At the LAK on r2SCAN geometries level, an In atom (bonded to 6 O; 3.70 Å from the defect) at an O vacancy holding two H (charge +2; as one H on metal and a hydroxyl; the missing O was bonded to 1 In, 1 Ga and 2 Zn; nearest metals In at 1.8 Å, Zn at 2.0 Å, Zn at 2.2 Å, Ga at 2.4 Å and Zn at 3.6 Å) in In-Ga-Zn oxide (amorphous, 2:1:1 metal atomic ratio) (remark: such values missed their lab check, which had only other elements; a learned potential made the glass) shows a quadrupole coupling C_Q of ¹¹⁵In of -348 MHz.